Computed values

Calculations on Si: silicon with 1 Ga added and 3 Si removed, structure f39f40 with PBEsol yield an E$_{rel}$ (start = 0) of -0.47 eV.